Simulation summary

At the r²SCAN level, Hf₆MnCa₇N₁₄ (R3̄) shows a ρ_calc of 7.46 g/cc, an E_hull (compound itself excluded from the hull) of 29 meV atom⁻¹ and a cohesive energy per atom of 6.05 eV per atom.